First-principles data

compound, symmetry, case, functional, result
SrCu3Sn4O12, "Im-3, #204", "temperature: 300, grain: 20, mass of: Sr, mass: 40.1", "Boltzmann equation in r2SCAN+U, with Sr's mass set to 40.1", "mean width of the phonons, as a share of their frequency, at 300 K by the Boltzmann equation in r2SCAN+U, with one element's mass changed 1.02 %; share of the heat-carrying phonons' scattering that is by four-phonon collisions at 300 K by the Boltzmann equation in r2SCAN+U, with one element's mass changed 4.0 %"
BaHo2NiO5, "Immm, #71", "temperature: 300, mass of: Ba, mass: 28.0", "Boltzmann equation in r2SCAN+U, with Ba's mass set to 28", "mean width of the phonons, as a share of their frequency, at 300 K by the Boltzmann equation in r2SCAN+U, with one element's mass changed 4.63 %; share of the lattice thermal conductivity that is tunnelling between modes at 300 K by the Boltzmann equation in r2SCAN+U, with one element's mass changed 12.66 %; share of the heat-carrying phonons' scattering that is by four-phonon collisions at 300 K by the Boltzmann equation in r2SCAN+U, with one element's mass changed 10.2 %; free path beyond which half of the heat is carried at 300 K by the Boltzmann equation in r2SCAN+U, with one element's mass changed 15.3 nm"
MgMo2O4, "Fd-3m, #227", "temperature: 300, mass of: Mg, mass: 200.0", "Boltzmann equation in r2SCAN+U, with Mg's mass set to 200", "mean width of the phonons, as a share of their frequency, at 300 K by the Boltzmann equation in r2SCAN+U, with one element's mass changed 0.69 %; share of the lattice thermal conductivity that is tunnelling between modes at 300 K by the Boltzmann equation in r2SCAN+U, with one element's mass changed 1.66 %; share of the heat-carrying phonons' scattering that is by four-phonon collisions at 300 K by the Boltzmann equation in r2SCAN+U, with one element's mass changed 12.2 %; free path beyond which half of the heat is carried at 300 K by the Boltzmann equation in r2SCAN+U, with one element's mass changed 131.0 nm"
MgNi4O8, R-3m, "temperature: 300, mass of: Mg, mass: 139.0", "Boltzmann equation in r2SCAN+U, with Mg's mass set to 139", "mean width of the phonons, as a share of their frequency, at 300 K by the Boltzmann equation in r2SCAN+U, with one element's mass changed 0.75 %; share of the lattice thermal conductivity that is tunnelling between modes at 300 K by the Boltzmann equation in r2SCAN+U, with one element's mass changed 1.92 %; share of the heat-carrying phonons' scattering that is by four-phonon collisions at 300 K by the Boltzmann equation in r2SCAN+U, with one element's mass changed 4.4 %; free path beyond which half of the heat is carried at 300 K by the Boltzmann equation in r2SCAN+U, with one element's mass changed 32.8 nm"
NiWO4, "P2/c, #13", "temperature: 300, mass of: W, mass: 58.7", "Boltzmann equation in r2SCAN+U, with W's mass set to 58.7", "mean width of the phonons, as a share of their frequency, at 300 K by the Boltzmann equation in r2SCAN+U, with one element's mass changed 1.47 %; share of the lattice thermal conductivity that is tunnelling between modes at 300 K by the Boltzmann equation in r2SCAN+U, with one element's mass changed 3.27 %; share of the heat-carrying phonons' scattering that is by four-phonon collisions at 300 K by the Boltzmann equation in r2SCAN+U, with one element's mass changed 4.0 %; free path beyond which half of the heat is carried at 300 K by the Boltzmann equation in r2SCAN+U, with one element's mass changed 27.2 nm"
A-site-ordered perovskite YCu3Mn4O12, "Im-3, #204", "temperature: 300, mass of: Y, mass: 200.0", "Boltzmann equation in r2SCAN+U, with Y's mass set to 200", "mean width of the phonons, as a share of their frequency, at 300 K by the Boltzmann equation in r2SCAN+U, with one element's mass changed 1.67 %; share of the lattice thermal conductivity that is tunnelling between modes at 300 K by the Boltzmann equation in r2SCAN+U, with one element's mass changed 9.42 %; share of the heat-carrying phonons' scattering that is by four-phonon collisions at 300 K by the Boltzmann equation in r2SCAN+U, with one element's mass changed 4.4 %; free path beyond which half of the heat is carried at 300 K by the Boltzmann equation in r2SCAN+U, with one element's mass changed 35.7 nm"
Fe2SiO4, "Pnma, #62", "temperature: 300, mass of: Fe, mass: 24.3", "Boltzmann equation in r2SCAN+U, with Fe's mass set to 24.3", "mean width of the phonons, as a share of their frequency, at 300 K by the Boltzmann equation in r2SCAN+U, with one element's mass changed 3.07 %; share of the lattice thermal conductivity that is tunnelling between modes at 300 K by the Boltzmann equation in r2SCAN+U, with one element's mass changed 14.77 %; share of the heat-carrying phonons' scattering that is by four-phonon collisions at 300 K by the Boltzmann equation in r2SCAN+U, with one element's mass changed 9.5 %; free path beyond which half of the heat is carried at 300 K by the Boltzmann equation in r2SCAN+U, with one element's mass changed 14.7 nm"
MgFeGaO4, "P4122, #91", "temperature: 300, mass of: Mg, mass: 300.0", "Boltzmann equation in r2SCAN+U, with Mg's mass set to 300", "mean width of the phonons, as a share of their frequency, at 300 K by the Boltzmann equation in r2SCAN+U, with one element's mass changed 1.24 %; share of the lattice thermal conductivity that is tunnelling between modes at 300 K by the Boltzmann equation in r2SCAN+U, with one element's mass changed 2.62 %; share of the heat-carrying phonons' scattering that is by four-phonon collisions at 300 K by the Boltzmann equation in r2SCAN+U, with one element's mass changed 4.2 %; free path beyond which half of the heat is carried at 300 K by the Boltzmann equation in r2SCAN+U, with one element's mass changed 376.8 nm"
Ba2NiWO6, "Fm-3m, #225", "temperature: 300, grain: 20, mass of: Ba, mass: 40.0", "Boltzmann equation in r2SCAN+U, with Ba's mass set to 40", "mean width of the phonons, as a share of their frequency, at 300 K by the Boltzmann equation in r2SCAN+U, with one element's mass changed 1.20 %; share of the lattice thermal conductivity that is tunnelling between modes at 300 K by the Boltzmann equation in r2SCAN+U, with one element's mass changed 5.01 %; share of the heat-carrying phonons' scattering that is by four-phonon collisions at 300 K by the Boltzmann equation in r2SCAN+U, with one element's mass changed 8.0 %; free path beyond which half of the heat is carried at 300 K by the Boltzmann equation in r2SCAN+U, with one element's mass changed 23.0 nm"
Sr6LaMn(BO3)6, "P-1, #2", "temperature: 300, mass of: La, mass: 88.9", "Boltzmann equation in r2SCAN+U, with La's mass set to 88.9", "mean width of the phonons, as a share of their frequency, at 300 K by the Boltzmann equation in r2SCAN+U, with one element's mass changed 3.82 %; share of the lattice thermal conductivity that is tunnelling between modes at 300 K by the Boltzmann equation in r2SCAN+U, with one element's mass changed 32.77 %; share of the heat-carrying phonons' scattering that is by four-phonon collisions at 300 K by the Boltzmann equation in r2SCAN+U, with one element's mass changed 13.8 %; free path beyond which half of the heat is carried at 300 K by the Boltzmann equation in r2SCAN+U, with one element's mass changed 11.0 nm"
Sr3CuMnO6, C2/c, "temperature: 300, grain: 50, mass of: Cu, mass: 300.0", "Boltzmann equation in r2SCAN+U, with Cu's mass set to 300", "mean width of the phonons, as a share of their frequency, at 300 K by the Boltzmann equation in r2SCAN+U, with one element's mass changed 2.03 %; share of the lattice thermal conductivity that is tunnelling between modes at 300 K by the Boltzmann equation in r2SCAN+U, with one element's mass changed 7.39 %; share of the heat-carrying phonons' scattering that is by four-phonon collisions at 300 K by the Boltzmann equation in r2SCAN+U, with one element's mass changed 3.3 %; free path beyond which half of the heat is carried at 300 K by the Boltzmann equation in r2SCAN+U, with one element's mass changed 49.2 nm"
ZnV4(PO4)6, P-1, "temperature: 300, mass of: Zn, mass: 7.0", "Boltzmann equation in r2SCAN+U, with Zn's mass set to 7", "mean width of the phonons, as a share of their frequency, at 300 K by the Boltzmann equation in r2SCAN+U, with one element's mass changed 6.79 %; share of the lattice thermal conductivity that is tunnelling between modes at 300 K by the Boltzmann equation in r2SCAN+U, with one element's mass changed 37.31 %; share of the heat-carrying phonons' scattering that is by four-phonon collisions at 300 K by the Boltzmann equation in r2SCAN+U, with one element's mass changed 39.9 %; free path beyond which half of the heat is carried at 300 K by the Boltzmann equation in r2SCAN+U, with one element's mass changed 5.5 nm"
Al3CrO6, R3, "temperature: 300, mass of: Cr, mass: 27.0", "Boltzmann equation in r2SCAN+U, with Cr's mass set to 27", "mean width of the phonons, as a share of their frequency, at 300 K by the Boltzmann equation in r2SCAN+U, with one element's mass changed 0.66 %; share of the lattice thermal conductivity that is tunnelling between modes at 300 K by the Boltzmann equation in r2SCAN+U, with one element's mass changed 1.31 %; share of the heat-carrying phonons' scattering that is by four-phonon collisions at 300 K by the Boltzmann equation in r2SCAN+U, with one element's mass changed 2.7 %; free path beyond which half of the heat is carried at 300 K by the Boltzmann equation in r2SCAN+U, with one element's mass changed 61.0 nm"
ScCrCl6, "P-31c, #163", "temperature: 300, mass of: Cl, mass: 79.9", "Boltzmann equation in r2SCAN+U+rVV10, with Cl's mass set to 79.9", "mean width of the phonons, as a share of their frequency, at 300 K by the Boltzmann equation in r2SCAN+U, with one element's mass changed 1.70 %; share of the lattice thermal conductivity that is tunnelling between modes at 300 K by the Boltzmann equation in r2SCAN+U, with one element's mass changed 6.00 %; share of the heat-carrying phonons' scattering that is by four-phonon collisions at 300 K by the Boltzmann equation in r2SCAN+U, with one element's mass changed 11.0 %; free path beyond which half of the heat is carried at 300 K by the Boltzmann equation in r2SCAN+U, with one element's mass changed 21.6 nm"